crystal  symmetry  system  functional  result
V3B4  Immm  (100) surface, 7.4 Å film  DFT (PBEsol)  work function 4.64 eV
MgNi2O4  I41/a  -  r2SCAN0  largest spin moment on one atom 0.998 μB
FeNi4(100) slab  #12  7.2 Å film  DFT (PBE)  mean distance to the nearest neighbour 2.436 Å; distance between the film's outermost nuclei 6.260 Å; shortest distance between two atoms 2.417 Å
OsAl2  I4/mmm  neutral Al vacancy, under -1.6% of biaxial strain in the (001) plane, 27-atom cell, Os-rich  DFT (PBE)  formation energy 2.33 eV